Task: estimate the HSE06 result for Ba on Hf's site next to Nb on Hf's site in monoclinic HfO2 in P21/c (in its lowest form at each charge) (remark: not checked against measurements).
Answer: relaxation volume of the defect with charge -1, electron chemical potential at the VBM 16.1 Å^3, defect relaxation volume in charge state -1 at E_F = E_CBM 16.0 Å^3, formation energy shift per percent of tensile biaxial (001) strain, q = -1, at E_F = E_V -346 meV/% and strain derivative of the defect formation energy under uniaxial tension along [100], charge state -1, Fermi level at the VBM -149 meV/%

Q: What does PBEsol give for lanthanum–yttrium co-doped tetragonal HfO₂ (P42/nmc), on 3.12% and 3.12% of cation sites respectively, with 1.56% of O sites vacant as compensation (fully relaxed, single Hf₃₀LaYO₆₃ SQS) (remark: the same calculation in r2SCAN+rVV10 missed its lab check; the tetragonal cell is distorted, and is tetragonal only on average)?
A: The total energy difference with respect to the polar Pca2_1 polymorph is 19.1 meV per formula unit.

Q: What does HSE06 give for As on Si's site next to C on Si's site in α-quartz SiO2 in P3221 (in its lowest form at each charge) (remark: not checked against measurements)?
A: The relaxation volume of the defect with charge +1, electron chemical potential at the VBM is -24.2 Å^3, the defect relaxation volume in charge state +1 at E_F = E_CBM is -7.4 Å^3, the formation energy shift per percent of tensile biaxial (001) strain, q = +1, at E_F = E_V is 99 meV/%, the strain derivative of the defect formation energy for uniaxial stress along [100] (tensile strain positive), charge state +1, E_F at the VBM, minimum over defect orientations is 22 meV/% and the formation energy change per unit tensile strain under [100] uniaxial stress, highest value over orientations, q = +1, E_F at the valence band maximum is 86 meV/%.

Q: What does LAK on r²SCAN geometries give for a Ga atom (bonded to 4 O at 1.78 to 1.96 Å) in glassy Ga₂O₃ (defect-free, melt-quenched sample 6) (remark: such values missed their lab check; a learned potential made the glass)?
A: The C_Q(⁷¹Ga) is 33.7 MHz.